## orthorhombic NaMnVO₄ [Cmcm, no. 63]
r²SCAN+U results
maximum local magnetic moment: 4.15 μB
saturation magnetisation μ_0M_s: 0.00 T
ferromagnetic stabilization energy relative to the lowest competing magnetic order: -4 meV per magnetic atom

## cubic ScTiAl₄ [F4̄3m, no. 216]
r²SCAN results
maximum local magnetic moment: 0.85 μB
saturation magnetisation μ_0M_s: 0.10 T
magnitude of the spin polarization at the Fermi level: 34 %
ferromagnetic stabilization energy relative to the lowest competing magnetic order: 13 meV per magnetic atom

## rhombohedral CaNiPd₃O₈ [R3̄m, no. 166]
r²SCAN+U results
maximum local magnetic moment: 1.72 μB
saturation magnetisation μ_0M_s: 0.00 T
ferromagnetic stabilization energy relative to the lowest competing magnetic order: -2 meV per magnetic atom

## CaVF6 [Fm-3m]
r²SCAN+U results
remark: the magnetic order is undecided
maximum local magnetic moment: 0.79 μB
saturation magnetisation μ_0M_s: 0.08 T
ferromagnetic stabilization energy relative to the lowest competing magnetic order: 0.0 meV per magnetic atom